Calculated properties

AlNaPoTe in Ima2 was studied in r²SCAN+D3(BJ)-ATM, where its electron effective mass m* equals 0.28 m_0. SnRhTiLi in F-43m was studied in r2SCAN, where its electron effective mass m* equals 0.91 m_0. Within r²SCAN+SOC, NaTlZnS2 in C2/m is found to have an electron effective mass m* of 0.60 m_0. HgZn3Se3Te in P3m1 was studied in HISS, where its electron effective mass m* equals 0.11 m_0. Within r²SCAN+SOC, BiCdInBr4Cl2 in C2 is found to have an electron effective mass m* of 1.04 m_0. Within mBJ, Be4NaAs3 in P4/mmm is found to have an electron effective mass m* of 0.45 m_0. WSnO5 in Cm was studied in HLE17 (remark: doubtful), where its electron effective mass m* equals 0.83 m_0. Bi4Se3O4 in Amm2 was studied in r2SCAN, where its electron effective mass m* equals 0.44 m_0. Cu2SnCl6 in R3 was studied in rVV10, where its electron effective mass m* equals 0.30 m_0. In2Ga2AlSb5 in Imm2 was studied in r²SCAN+D3(BJ)-ATM, where its electron effective mass m* equals 0.04 m_0. PbK3Se3 in C2/m was studied in r2SCAN, where its electron effective mass m* equals 0.54 m_0. Within PBEsol, MgRb2CsBr5 in Immm is found to have an electron effective mass m* of 0.35 m_0. BaHfSb2O8 in P-3m1 was studied in r²SCAN+D3(BJ)-ATM, where its electron effective mass m* equals 0.44 m_0. InGa2Al3P6 in P-4m2 was studied in r2SCAN (remark: doubtful), where its electron effective mass m* equals 0.42 m_0. Cs2InSb in Amm2 was studied in r2SCAN (remark: doubtful), where its electron effective mass m* equals 0.52 m_0. Within HSE06+D3(BJ), Nb2O2IBr3 in P1 is found to have an electron effective mass m* of 0.84 m_0.